Computed values

Task: estimate the r2SCAN and r2SCAN+rVV10 result for Mg4Se3S (Pmn21) (remark: signs depend on the cell's orientation).
Answer: purely electronic Pockels coefficient r33 0.12 pm/V, purely electronic Pockels coefficient r13 -0.28 pm/V, purely electronic Pockels coefficient r23 -0.28 pm/V, purely electronic Pockels coefficient r42 -0.28 pm/V and purely electronic Pockels coefficient r51 -0.27 pm/V

Q: What does r2SCAN + spin-orbit coupling give for holes in AgInS2 (Pna21) (remark: The undoped crystal's own electrons and holes change the coefficient by 10 μV/K or more up to 10¹⁸ per cm³ at 900 K, and the second set's often at heavier doping and lower temperature too. Those values hang on the gap, and on giving electrons and holes the same relaxation time. r2SCAN usually makes a gap too narrow. HSE06 gives these bands a gap of 1.61 eV)?
A: The thermoelectric power at 600 K and a carrier density of 1e+18 cm⁻³ is 675 μV K⁻¹, the thermoelectric power at 600 K and a carrier density of 1e+19 cm⁻³ is 478 μV K⁻¹, the thermoelectric power at 600 K and a carrier density of 1e+20 cm⁻³ is 288 μV K⁻¹ and the thermoelectric power at 600 K and a carrier density of 1e+21 cm⁻³ is 126 μV K⁻¹.

Q: What does r2SCAN give for monoclinic Cs2S2O3·H2O (C2/m)?
A: The average self-force constant of Cs is 34 N/m, the average self-force constant of H is 262 N/m, the average self-force constant of S is 586 N/m and the average self-force constant of O is 382 N/m.

Task: estimate the r2SCAN result for In2TeSe2 (I41md) (remark: signs depend on the cell's orientation).
Answer: second harmonic generation (SHG) coefficient d33 15.8 pm/V and second harmonic generation (SHG) coefficient d31 -3.83 pm/V